Computed values

TiSi (titanium monosilicide) in Pnma, v_Ti–Bᵢ pair
functional: DFT-PBEsol
remark: not checked against measurements; a lower pair with a displaced host atom isn't counted; only metastable, as the same atoms are lower as a pair
formation energy relative to that of B's most stable site (extreme Ti-rich limit, where a native defect costs no energy): 6.01 eV
formation energy relative to that of B's most stable site (extreme Si-rich limit, where a native defect costs no energy): 0.00 eV
formation energy relative to that of B's most stable site (chemical potentials midway between their two extremes): 2.68 eV